First-principles data

[GGA-PBEsol] Ba3Hf2SnO9 (P4/mmm), Rb substituting for Ba (site 2 of 2), 1 in 6: calculated largest energy gap near the Fermi level = 2.745 eV, calculated energy separation between the highest filled and lowest empty states = 0.000 eV